{"formula": "orthorhombic In₄Ni₄Y₃", "sg": "Immm, orthorhombic", "xc": "r2SCAN meta-GGA", "average partial charge on yttrium by Bader partitioning [e]": 1.62, "average partial charge on nickel by Bader partitioning [e]": -1.01, "average partial charge on indium by Bader partitioning [e]": -0.20}
{"formula": "hexagonal Zr₅Sb₃S", "sg": "P6₃/mcm, hexagonal", "xc": "r2SCAN meta-GGA", "shear modulus μ [GPa]": 57.8, "Young's modulus (Y) [GPa]": 150, "Poisson ratio (ν)": 0.30, "theoretical density [g cm⁻³]": 7.51, "inverse volume compressibility [GPa]": 121, "universal anisotropy": 0.15}
{"formula": "monoclinic IrNiMo", "sg": "P2₁/m, monoclinic", "xc": "r2SCAN meta-GGA", "DOS(EF) (with SOC) [per eV per atom]": 0.71}
{"formula": "orthorhombic Sn₄ZrHf", "sg": "Amm2, orthorhombic", "xc": "r2SCAN meta-GGA", "reflectivity (450 nm) [%]": 55, "reflectivity (550 nm) [%]": 55, "reflectivity (633 nm) [%]": 55, "reflectivity (650 nm) [%]": 56}
{"formula": "rhombohedral Zn₁₆MgCa₂", "sg": "R3m, rhombohedral", "xc": "r2SCAN meta-GGA", "partial DOS of Ca 3d states at EF per eV and Ca atom": 0.66, "partial DOS of Zn 3d states at EF per eV and Zn atom": 0.008}
{"formula": "orthorhombic Cu₂RbI₃", "sg": "Pnma, orthorhombic", "xc": "r2SCAN+rVV10", "E_f [eV per atom]": -0.7}
{"formula": "CoNiPd2", "sg": "P4/mmm", "xc": "r2SCAN meta-GGA", "interband imaginary permittivity ε″ at 3 eV": 11, "interband imaginary permittivity ε″ at 5 eV": 4.7}
{"formula": "ZnC4N2H4I2", "sg": "P21/m", "xc": "r2SCAN+rVV10", "shear modulus μ [GPa]": 5.3, "Young's modulus (Y) [GPa]": 13.7, "Poisson ratio (ν)": 0.31, "theoretical density [g cm⁻³]": 3.11, "inverse volume compressibility [GPa]": 11.6, "universal anisotropy": 4.8}
{"formula": "tetragonal SnAlRh₄Mg₂", "sg": "P4/mmm, tetragonal", "xc": "r2SCAN meta-GGA", "reflectivity (450 nm) [%]": 47, "reflectivity (550 nm) [%]": 53, "reflectivity (633 nm) [%]": 53, "reflectivity (650 nm) [%]": 54}
{"formula": "tetragonal RuMn₃Ca₄Si₄", "sg": "P4̄m2, tetragonal", "xc": "r2SCAN meta-GGA", "average volume per atom [Å3/atom]": 20}
{"formula": "rhombohedral MnCrTiP₃O₁₂", "sg": "R3c, rhombohedral", "xc": "r2SCAN+U", "Vzz at the Mn nucleus [×10²¹ V/m²]": -3.85, "ηQ(Mn)": 0.00, "size of the Mn NMR quadrupolar coupling CQ [MHz]": 30.7, "highest Mn NQR frequency [MHz]": 9.22, "Vzz at the Cr nucleus [×10²¹ V/m²]": 0.66, "ηQ(Cr)": 0.00}
{"formula": "YPt2Cu", "sg": "P4/mmm", "xc": "r2SCAN meta-GGA", "shear modulus μ [GPa]": 61.2, "Young's modulus (Y) [GPa]": 162, "Poisson ratio (ν)": 0.33, "theoretical density [g cm⁻³]": 13.5, "inverse volume compressibility [GPa]": 156, "universal anisotropy": 0.17}
{"formula": "monoclinic YDy₂K₃O₆", "sg": "C2/m, monoclinic", "xc": "r2SCAN meta-GGA", "average partial charge on potassium by Bader partitioning [e]": 0.81, "average partial charge on dysprosium by Bader partitioning [e]": 2.11, "average partial charge on yttrium by Bader partitioning [e]": 2.16, "average partial charge on oxygen by Bader partitioning [e]": -1.47}
{"formula": "Sn2Se3", "sg": "Pnma", "xc": "r2SCAN+rVV10", "electron mass parallel to the c-axis [m_0]": 0.31, "electron effective mass along [100] [m_0]": 0.86, "effective mass of electrons along the crystallographic b axis [m_0]": 1.0}
{"formula": "orthorhombic In₄AuIrY₂", "sg": "Amm2, orthorhombic", "xc": "r2SCAN meta-GGA", "real part of the dielectric function at 633 nm": -0.13, "ε″(633 nm)": 23}
{"formula": "hexagonal Ag₃Ca₃Sb₂As", "sg": "P6̄2m, hexagonal", "xc": "r2SCAN meta-GGA", "bulk elastic modulus [GPa]": 58}